DFT results

* AlN(0001) (0.75 ML OH and 0.25 ML H2O filling the Al top sites) + 1.0 HCl adsorbed per nm², surface area of 1.00 nm² per cell: r²SCAN+rVV10 (remark: a rebuilt layer, which a real surface needn't reach; from a provisional projection; the polar slab has an unscreened field; the starting surface has a lower form) mean ICOHP per Cl-Al bond, added Cl with 1 Al neighbors -7.15 eV, average covalent bond order ICOBI between Cl and Al for newly added Cl bonded to 1 Al 0.84